DFT results

At the r2SCAN+U level, monoclinic Ba4YU3O12 (barium yttrium uranium oxide) in C2/m shows a m_e* (DOS) of 4.0 m_e, an effective conduction band density of states (300 K) of 2e+20 cm^-3, a ΔE to next CB (same spin) of 0.00 eV, a separation between the spin-up and spin-down conduction band minima of 0.26 eV, a hole mass of 10 m_e and a hole DOS effective mass of 6.3 m_e.
According to r2SCAN+rVV10, K2CuAs in Cmcm has a m_e* (DOS) of 0.50 m_e, an effective conduction band density of states (300 K) of 8.9e+18 cm^-3, an energy separation to the next conduction band of 0.22 eV, a hole mass of 2.8 m_e, a hole DOS effective mass of 2.5 m_e and a N_V (300 K) of 1e+20 cm^-3.
According to r2SCAN+rVV10, monoclinic ordered CdSnAs0.5P1.5 in C2 has a m_e* (DOS) of 0.059 m_e, an effective conduction band density of states (300 K) of 3.6e+17 cm^-3, an energy separation to the next conduction band of 0.96 eV, a hole mass of 0.37 m_e, a hole DOS effective mass of 0.45 m_e and a N_V (300 K) of 7.5e+18 cm^-3.
At the r2SCAN+rVV10 level, triclinic C11H8N4O7 in P-1 shows a m_e* (DOS) of 5.3 m_e, an effective conduction band density of states (300 K) of 3.1e+20 cm^-3, an energy separation to the next conduction band of 0.05 eV, a hole mass of 5.7 m_e, a hole DOS effective mass of 7.9 m_e and a N_V (300 K) of 5.5e+20 cm^-3.
At the DFT (r2SCAN) level, trigonal CaPdIO6 in P-31c shows a m_e* (DOS) of 9.7 m_e, an effective conduction band density of states (300 K) of 7.6e+20 cm^-3, a ΔE to next CB (same spin) of 0.00 eV, a hole mass of 44 m_e, a hole DOS effective mass of 19 m_e and a N_V (300 K) of 2.1e+21 cm^-3.
At the r2SCAN+rVV10 level, monoclinic (NH4)2Cu(PO3F)2·2H2O in C2/m shows a m_e* (DOS) of 18 m_e, an effective conduction band density of states (300 K) of 2e+21 cm^-3, a ΔE to next CB (same spin) of 2.66 eV, a hole mass of 20 m_e, a hole DOS effective mass of 14 m_e and a N_V (300 K) of 1.3e+21 cm^-3.
According to DFT (r2SCAN), Fr3Hg2F9 in P-3m1 has a m_e* (DOS) of 2.6 m_e, an effective conduction band density of states (300 K) of 1.1e+20 cm^-3, a ΔE to next CB (same spin) of 0.14 eV, a hole mass of 3.3 m_e, a hole DOS effective mass of 4.4 m_e and a N_V (300 K) of 2.3e+20 cm^-3.
According to DFT (r2SCAN), cubic palladium difluoride in Pa-3 has a m_e* (DOS) of 3.0 m_e, an effective conduction band density of states (300 K) of 1.3e+20 cm^-3, a ΔE to next CB (same spin) of 0.13 eV, a hole mass of 1.8 m_e, a hole DOS effective mass of 1.9 m_e and a N_V (300 K) of 6.7e+19 cm^-3.